Simulation summary

[ωB97X-D3(BJ)] gaseous ScCl3(py)⁻, doublet, anion of: trichloro(pyridine)scandium: Sc partial atomic charge (Hirshfeld) = 0.43 e, Hirshfeld charge on each Cl atom = -0.33 e, Hirshfeld charge on the pyridine ligand = -0.42 e, Hirshfeld spin density on Sc = 0.09, unpaired spin population on each chlorine from Hirshfeld analysis = 0.00, Hirshfeld-partitioned spin population on coordinated pyridine = 0.90